Simulation summary

crystal, case, functional, remark, quadrupole coupling C_Q of ¹⁷O [MHz], field-gradient asymmetry η
amorphous InGaZnO4 of low density (5.24 g/cm³), "O atom (bonded to 3 In and 1 Ga; 3.86 Å from the defect) at interstitial H (charge +1; as a hydroxyl; nearest metals Zn at 2.5 Å, Zn at 2.5 Å, In at 2.8 Å, In at 2.8 Å and Ga at 2.9 Å)", r²SCAN, such values missed their lab check; a learned potential made the glass; includes a lasting rearrangement of the glass, 2.66, 0.17